Calculated properties

## SrAgSi (P6_3/mmc), neutral carbon interstitial (C_i), 24-atom supercell, elemental reference states
hybrid DFT (HSE06) results
remark: doubtful: it includes the strain energy of another functional's geometry
formation energy: 2.5 eV

## Ru7CoAl8 (Cmmm), neutral cobalt-on-ruthenium antisite (CoRu) (site 1 of 4), 32-atom supercell, elemental reference states
DFT (r2SCAN) results
formation energy: 0.4 eV

## La4SnSbSe2 (P2/m), neutral lanthanum vacancy (VLa) (next to 1 Sb, 3 Se and 2 Sn), 32-atom supercell, elemental reference states
r2SCAN+D3(BJ)+SOC results
remark: doubtful: it includes the strain energy of another functional's geometry
formation energy: 4.2 eV

## RbHS (Cmcm), neutral sulfur self-interstitial (S_i), 24-atom supercell, elemental reference states
DFT (PBEsol) results
formation energy: 0.3 eV

## HfTi7N4 (Imm2), neutral N vacancy (site 3 of 3), 36-atom cell, from the pure elements
r2SCAN+SOC results
remark: doubtful: it includes the strain energy of another functional's geometry
formation energy: 4.5 eV

## In3AlN4 (Amm2), neutral nitrogen vacancy (VN) (next to 2 Al and 2 In), 32-atom supercell, elemental reference states
DFT (PBEsol) results
formation energy: 2.4 eV

## Yb2FeS4 thiospinel, neutral iron vacancy (VFe), 28-atom supercell, elemental reference states
DFT (r2SCAN) results
remark: doubtful: it includes the strain energy of another functional's geometry
formation energy: 0.7 eV

## PtAu2 (I4/mmm), neutral platinum self-interstitial (Pt_i), 27-atom supercell, Au-rich conditions
DFT (r2SCAN) results
remark: doubtful
formation energy: 5.8 eV

## Ba4SrGaAl5 (P-6m2), neutral barium vacancy (VBa) (16-fold site), 44-atom supercell, elemental reference states
SevenNet-0 (machine-learned potential) results
formation energy: 0.9 eV

## PbRu2O6 (P-31m), neutral lead-on-ruthenium antisite (PbRu), 27-atom supercell, elemental reference states
WC results
remark: doubtful
formation energy: 1.6 eV

## Pd9AuIn2 (P4/mmm), neutral palladium vacancy (VPd) (site 2 of 4), 24-atom supercell, elemental reference states
PET-OMAD-S (machine-learned potential) results
formation energy: 1.2 eV

## AuAsS4 (P-1), neutral gold vacancy (VAu) (site 1 of 2), 36-atom supercell, elemental reference states
HSE06+D3(BJ) results
remark: doubtful: it includes the strain energy of another functional's geometry
formation energy: 1.2 eV

## SnGe6STe6 (Cm), neutral germanium vacancy (VGe) (site 6 of 6), 42-atom supercell, elemental reference states
MACE-MPA-0 (machine-learned potential) results
formation energy: -0.2 eV

## LiAgPb2Cl6 (R3), neutral oxygen interstitial (O_i), 40-atom supercell, elemental reference states
MACE-MPA-0 (machine-learned potential) results
formation energy: 0.6 eV

## Ba2MgPd4Sb3 (P-4m2), neutral carbon interstitial (C_i), 30-atom supercell, elemental reference states
optB88-vdW results
remark: doubtful: it includes the strain energy of another functional's geometry
formation energy: 3.3 eV

## YCoBN (P4/nmm), neutral cobalt-on-yttrium antisite (CoY), 32-atom supercell, elemental reference states
DFT (r2SCAN) results
formation energy: 5.3 eV